DFT results

When Zr<sub>3</sub>Co<sub>4</sub>Ga<sub>2</sub> (C2/m, no. 12) is calculated with r2SCAN, the volume is 15.6 Å³ per atom.
We ran r2SCAN on CeCo4B4 (P4_2/nmc) and found that its colour CIELAB (L*) is 79, its colour CIELAB (a*) is 0.00, its colour CIELAB (b*) is 2 and its colour CIELAB (C*) is 2.
We ran r2SCAN on Sc<sub>3</sub>Cu<sub>2</sub>Al<sub>7</sub> (R-3m, no. 166) and found that its volume is 16.8 Å³ per atom.
We ran r2SCAN on Ba5Re3O15F (P63cm) and found that its distance to the next valence band is 0.00 eV.
When V12Al3C8 (P63/mcm) is calculated with r2SCAN, the field gradient Vzz (Al) is -3.45 ×10²¹ V/m², the field gradient's asymmetry (Al) is 0.02, the quadrupole coupling size (Al) is 12.2 MHz and the highest NQR line (Al) is 3.67 MHz.
We ran r2SCAN on La<sub>2</sub>Ir<sub>3</sub>Al (R-3m, no. 166) and found that its interband ε2 (0.5 eV) is 49, its interband ε2 (0.75 eV) is 36, its interband ε2 (1 eV) is 30, its interband ε2 (1.25 eV) is 27, its interband ε2 (1.5 eV) is 27 and its interband ε2 (2 eV) is 22.
We ran r2SCAN on Ca<sub>2</sub>ZnP<sub>2</sub> (P2<sub>1</sub>/c, no. 14) and found that its mean Bader basin volume (Ca) is 14.2 Å³, its mean Bader basin volume (Zn) is 14.4 Å³ and its mean Bader basin volume (P) is 33.4 Å³.
When Ti3Rh2 (P4/mmm) is calculated with r2SCAN, the reflectance (450 nm) is 46 %, the reflectance (550 nm) is 44 %, the reflectance (633 nm) is 49 % and the reflectance (650 nm) is 50 %.